1. Al2PdTi3 (space group Cmmm), (100) surface, 5.7 Å thick film: r²SCAN mean distance to the nearest neighbour 2.681 Å, distance between the film's outermost nuclei 3.914 Å, shortest distance between two atoms 2.590 Å
2. PdSr2Ba3 (space group Immm): optB88-vdW bulk modulus 13 GPa
3. Hf3S2SeTe3 (space group R3), two-dimensional structure, 4 monolayers: r2SCAN+D3(BJ) ionization energy 4.83 eV
4. Sn4CuPd (space group Fmmm), Ag at the Cu position (Ag_Cu), 1 out of 4: LDA (remark: doubtful: it includes the strain energy of another functional's geometry) substitution energy -0.26 eV
5. Y6S3Te5Se (space group Cm): r2SCAN+D3(BJ) volume 30.5 Å³/atom
6. PdTi (space group P4/mmm), (110) surface, 3.9 Å thick film: SCAN+rVV10 work function 4.07 eV
7. Ga4YLa3 (space group P4/mmm): r2SCAN+SOC density of states within about 0.4 eV of the Fermi level 0.546 states/eV per atom
8. PtNi4Co2Mn (space group Fmm2): r²SCAN net magnetic moment 1.34 μB/atom
9. Cu2CoSc3 (space group Cmmm), (010) surface, 6.7 Å thick film: r²SCAN (remark: doubtful) largest spin moment on one atom 1.178 μB
10. WMo2Al8 (space group C2/m): r2SCAN+SOC (remark: doubtful: it includes the strain energy of another functional's geometry) formation energy -0.31 eV/atom
11. Nb2Ti2CN3 (space group P4/mmm), (110) surface, 6.5 Å thick film: HSE06 work function 2.79 eV
12. AuRhFe2, (100) slab, ~8 Å thick ({110} of the parent tetragonal lattice), outermost Au replaced by Ag: r²SCAN work function 4.49 eV
13. Fe5Co4Pd (space group P4/m): r²SCAN volume 11.9 Å³/atom
14. AlIn2La6 (space group P-62m): PBEsol volume 31.5 Å³/atom
15. ordered Mg0.8Zn0.2Rh (space group P4/mmm): MS-PBEl (remark: doubtful: it includes the strain energy of another functional's geometry) formation energy -0.41 eV/atom
16. Pd7PtGe4Si4 (space group Cm), far pair: r2SCAN+D3(BJ) (remark: doubtful: it includes the strain energy of another functional's geometry) interaction energy of the pair (negative for attraction) -0.079 eV
17. Al3Sc2La (space group P4/mmm): r²SCAN formation energy -0.44 eV/atom
18. Fe4YSi2 (space group P4_2/mnm), (100) surface, 7.0 Å thick film: MS-B86bl (remark: doubtful: it includes the strain energy of another functional's geometry) surface energy 2.04 J/m2
19. Bi2LaSb2 (space group Cmcm), (001) surface, 9.5 Å thick film: PBEsol work function 3.93 eV
20. fluorite-type Al2Pt, (311) surface, 10.7 Å thick film: r2SCAN+SOC (remark: doubtful: it includes the strain energy of another functional's geometry) surface energy 1.89 J/m2
21. Bi3FeBa4O12 (space group Im-3m), neutral O vacancy (V_O) (next to 2 Bi), calculated in a cell of 40 atoms: HSE06 density of states within about 0.4 eV of the Fermi level 0.059 states/eV per atom, largest spin moment on one atom 4.072 μB
22. In3ZrHf3 (space group P6_3/m), neutral B at an interstitial site (B_i), calculated in a cell of 28 atoms: PBEsol density of states within about 0.4 eV of the Fermi level 0.696 states/eV per atom
23. Cd3Mg3S5Se (space group Pm), Ag at the Mg position (Ag_Mg) (site 3 of 3), 1 out of 6: M05 (remark: doubtful: the moment doesn't fit the electron count, so bands are partly filled on this k-mesh) theoretical widest gap near the Fermi level 2.779 eV, theoretical gap between filled and empty levels 0.000 eV, net spin moment of the cell 0.750 μB, largest spin moment on one atom 0.100 μB
24. ZnPd14As (space group Amm2), Rh at the Pd position (Rh_Pd) (site 1 of 7), 1 out of 28: HSE06 (remark: doubtful: it includes the strain energy of another functional's geometry) substitution energy 0.67 eV
25. Co2RuMo3Si3 (space group P3m1), (11-20) surface, 7.9 Å thick film: HSEsol (remark: doubtful: it includes the strain energy of another functional's geometry) surface energy 2.49 J/m2
26. ordered MgS0.5Se0.5 (space group I-42d), (110) surface, 10.2 Å thick film: GAM electron affinity 3.14 eV
27. Ir2V (space group I4_1/amd), (001) surface, 17.3 Å thick film: PBEsol+DMFT largest lasting moment of a d shell in the paramagnet 0.511 μB, largest instantaneous moment of a d shell 1.933 μB, mass enhancement of the quasiparticles 1.259
28. ReMoS3Te (space group Pm), two-dimensional structure, 1-layer: rVV10 density of states within about 0.2 eV of the Fermi level 0.654 states/eV per atom
29. ordered In4.5Ga0.5Sn (space group P4/mmm), neutral Ga-on-In antisite defect (Ga_In) (site 3 of 4), calculated in a cell of 24 atoms: SCAN+rVV10 density of states within about 0.4 eV of the Fermi level 0.456 states/eV per atom
30. ZnTe (space group P42/mnm), (100) surface, 11.1 Å film: HSE06 electron affinity 3.28 eV; vs experiment: ZnTe (F-43m): electron affinity 3.5 eV (300 K)
31. Ni5GeS2 (space group I4/mmm): r2SCAN+rVV10 density of states within about 0.4 eV of the Fermi level 0.574 states/eV per atom
32. Ba2SbSnP (space group P2_1/m), (100) surface, 22.1 Å thick film: PBEsol (remark: doubtful: the gap is so narrow that the bands may be crossed or inverted) theoretical band gap 0.02 eV